{"compound": "amorphous InGaZnO4 of low density (4.75 g/cm³)", "system": "O atom (bonded to 2 In and 1 Ga at 1.84 to 2.16 Å), defect-free, quenched sample 3", "method": "r²SCAN with semicore states", "remark": "such values missed their lab check; a learned potential made the glass", "quadrupole coupling C_Q of ¹⁷O [MHz]": 5.93}